Simulation summary

formula & system & functional & remark & enthalpy at 298 K relative to the separated reactants [kJ/mol] \\
\hline
the reactant complex of the gas-phase abstraction Ti(N(CH3)2)2Cl2 + CH3 → Ti(CH3NCH2)(N(CH3)2)Cl2 + CH4 & doublet & PBE0-D3(BJ)//ωB97X-D3(BJ) & not checked against measurements & -6.3 \\
the reactant complex of the gas-phase ligand exchange Pt(CH3)2(cod) + AlH(CH3)2 → PtH(CH3)(cod) + Al(CH3)3 & singlet; cod: 1,5-cyclooctadiene & ωB97M-V//ωB97X-D3(BJ) & not checked against measurements & -56.8 \\
prereaction complex for gas-phase formation of Ta(OH)$_4$F and HF from Ta(OH)$_3$F$_2$ and H$_2$O by protonolysis & singlet & PW6B95-D3(BJ)//ωB97X-D3(BJ) & not checked against measurements & -55.6 \\
product complex (PC) for TaH$_2$(CH$_3$O)$_3$ + H$_2$ → TaH$_3$(CH$_3$O)$_2$ + CH$_3$OH (protolysis, gas phase) & singlet & PBE0-D3(BJ)//ωB97X-D3(BJ) & not checked against measurements & 78.2 \\